DFT results

r2SCAN+SOC predicts that a (110) slab of PbZnPdRu in P4mm (4.6 Å thick) has an E_vac − E_F of 4.31 eV.
PET-OMat-S (machine-learned potential) predicts that the (100) surface of PtNiSi2 in Pmn21 (3.5 Å film) has a specific surface energy of 1.44 J m-2.
r²SCAN gives a (110) slab of CoFe3B2 in Fmm2 (5.4 Å thick) a theoretical energy gap of 0.00 eV.
GGA-PBE gives neutral Si(Sn) in Si3Sn in P-4m2 (Si-rich chemical potentials, 32 atoms per supercell, biaxial ε_∥ = +1.6% in (001)) a formation enthalpy of 0.29 eV.